Simulation summary

Crystal  Symmetry  Functional  per-atom electron population of the occupied Sn(5s) states  EF-referenced center of mass of the occupied Sn 5s partial DOS [eV]  per-atom electron population of the occupied Sn(5p) states  EF-referenced center of mass of the occupied Sn 5p partial DOS [eV]
Ba2Ir3ZnSn4  P-4m2  r2SCAN  1.5  -7.65  3.0  -3.03